## OsBP<sub>5</sub> [Pc, No. 7]
DFT (r2SCAN) results
total magnetic moment per atom: 0.00 μB per atom